Simulation summary

compound & space group & method & V/N [Å³ per atom] \\
\hline
GaSi$_{2}$GeC$_{3}$N & Pm & PBEsol & 10.9 \\
SnMgK$_{2}$Te$_{4}$ & I$\bar{4}$2m & LDA & 31.4 \\